First-principles data

## A-lanthanum oxide, copper at the lanthanum position (Cu_La), charge +1, spin 1/2, about C1 symmetry, nucleus: La with 7 O at 2.29 to 2.70 Å, 2.68 Å from the atom with the most spin
HSE06 results
remark: a lower, rearranged state exists; the isotropic part lacks core polarization
isotropic hyperfine constant a_iso of ¹³⁹La: -10.9 MHz
lanthanum-139 axial hyperfine parameter b (with A∥ = a + 2b): 27.4 MHz

## hafnium oxide (HfO₂) in Pca2₁, fluorine-lanthanum pair (F_O–La_Hf), charge -1, spin 1/2, on the O site with 3 Hf at a mean 2.10 Å, about C1 symmetry, nucleus: La with 7 O at 2.20 to 2.77 Å and 1 F at 2.47 Å, part of the defect, 3.82 Å from the atom with the most spin
r2SCAN on HSE06 geometries results
remark: hardly checked against measurements for such a metal; this charge is never the stable one; the electron may be partly the host's own; the isotropic part lacks core polarization
isotropic hyperfine constant a_iso of ¹³⁹La: 3.58 MHz
lanthanum-139 axial hyperfine parameter b (with A∥ = a + 2b): 0.86 MHz

## alpha-alumina, hafnium-lanthanum pair (Hf_Al–La_Al), charge +2, spin 1/2, about C1 symmetry, nucleus: La with 11 O at 2.13 to 3.06 Å, part of the defect, 4.13 Å from the atom with the most spin
DD-PBE0 on HSE06 geometries results
remark: the isotropic part lacks core polarization
isotropic hyperfine constant a_iso of ¹³⁹La: 57.5 MHz
lanthanum-139 axial hyperfine parameter b (with A∥ = a + 2b): 43.1 MHz